{"compound": "InAs–AlGaSb (Al fraction 0.5625) heterointerface, strained to InAs0.8125Sb0.1875 (001)", "method": "HSE06 with spin–orbit coupling", "conduction band offset Ec(second layer) − Ec(first layer) [eV]": 1.328, "valence band offset Ev(first layer) − Ev(second layer) [eV]": -0.290, "computed energy gap of the first layer [eV]": 0.169, "computed energy gap of the second layer [eV]": 1.207}
{"compound": "Ia-3 La2O3(110) on Fd-3m MgAl2O4(110)", "method": "r2SCAN+rVV10 with HSE06 band edges", "valence band offset Ev(film) − Ev(substrate) [eV]": 1.30, "conduction band offset Ec(film) − Ec(substrate) [eV]": -1.06}